DFT results

Calculations on trigonal thallium(I) molybdate with r2SCAN+rVV10 yield an E_f of -1.67 eV per atom. Calculations on ScZrTi2As2 (space group I4mm) with r2SCAN meta-GGA yield an E_f of -1.11 eV per atom. Calculations on ZnMgSe₂ (space group P4̄m2, tetragonal) with r2SCAN meta-GGA yield an E_f of -1.14 eV per atom. Calculations on CGGG garnet with r2SCAN meta-GGA yield an E_f of -2.47 eV per atom. With r2SCAN+rVV10, we obtain for BiCdSb (space group P1, triclinic) an E_f of 0.06 eV per atom. With r2SCAN meta-GGA, we obtain for ZnTiNb2O8 (space group P2) an E_f of -2.80 eV per atom. With r2SCAN meta-GGA, we obtain for Ga₁₆Rh₇Ti₆ (space group Fm3̄m, cubic) an E_f of -0.60 eV per atom. With HSE06 hybrid DFT, we obtain for Zn₂AsI (space group I4̄2d, tetragonal) an E_f of -0.44 eV per atom. Calculations on CaAl4O7 (space group Pnma) with r2SCAN meta-GGA yield an E_f of -3.21 eV per atom. Measurements on CaAl4O7 (monoclinic, C2/c) find a formation enthalpy of -4023 kJ/mol. With r2SCAN meta-GGA, we obtain for Mg2Ge3O8 (space group P63mc) an E_f of -2.17 eV per atom. With r2SCAN meta-GGA, we obtain for Ba4Au3Ga (space group Pmm2) an E_f of -0.68 eV per atom. With r2SCAN meta-GGA, we obtain for Ti2VO5 (space group Cmcm) an E_f of -3.09 eV per atom. With r2SCAN+U, we obtain for CrMnLaSr₃O₈ (space group Amm2, orthorhombic) an E_f of -2.97 eV per atom. With r2SCANh, we obtain for barium zinc oxide (space group P3₁21, trigonal) an E_f of -2.28 eV per atom. Calculations on HfCuKS₃ (space group Cmcm, orthorhombic) with r2SCAN+rVV10 yield an E_f of -1.49 eV per atom. Calculations on In₃AgSb₂Se₂ (space group P4̄m2, tetragonal) with r2SCAN+rVV10 yield an E_f of -0.32 eV per atom. Calculations on Al₂Co₃Fe (space group P3̄m1, trigonal) with r2SCAN meta-GGA yield an E_f of -0.41 eV per atom. With r2SCAN meta-GGA, we obtain for trimanganese carbide (space group Pnma, orthorhombic) an E_f of 0.02 eV per atom. Experimentally, Mn3C (Pnma) has a formation enthalpy of -3.6 kcal/mol (298 K). Calculations on ZnHf₃O (space group Cmcm, orthorhombic) with r2SCAN+rVV10 yield an E_f of -1.26 eV per atom. With r2SCAN meta-GGA, we obtain for orthorhombic lanthanum lutetium oxide an E_f of -3.78 eV per atom. Calculations on RbAu5 (space group P6/mmm) with r2SCAN meta-GGA yield an E_f of -0.21 eV per atom. Calculations on TaSbO₄ (space group Pnna, orthorhombic) with r2SCAN+rVV10 yield an E_f of -2.47 eV per atom. Calculations on ScCa₂SbO₆ (space group P2₁/c, monoclinic) with HSE06 hybrid DFT yield an E_f of -2.79 eV per atom. Calculations on MoCa₃O₆ (space group Cmc2₁, orthorhombic) with r2SCAN meta-GGA yield an E_f of -2.81 eV per atom. Calculations on NbCsN₂ (space group Fd3̄m, cubic) with r2SCAN meta-GGA yield an E_f of -1.00 eV per atom. With r2SCAN meta-GGA, we obtain for PbGeO₄ (space group I4̄, tetragonal) an E_f of -1.17 eV per atom. Calculations on Sr₆K (space group R3̄, rhombohedral) with r2SCAN meta-GGA yield an E_f of 0.04 eV per atom. With r2SCAN+U, we obtain for Ni₂TeO₃Cl₂ (space group P2₁/m, monoclinic) an E_f of -1.14 eV per atom. Calculations on body-centered cubic vanadium metal with r2SCAN+rVV10 yield an E_f of 0.00 eV per atom. Calculations on yttrium monosulphide (space group Pm3̄m, cubic) with r2SCAN meta-GGA yield an E_f of -1.88 eV per atom. With r2SCAN meta-GGA, we obtain for In₄PS₈ (space group F4̄3m, cubic) an E_f of -0.45 eV per atom. With r2SCAN+rVV10, we obtain for Bi4(P2Se6)3 (space group P-1) an E_f of -0.25 eV per atom.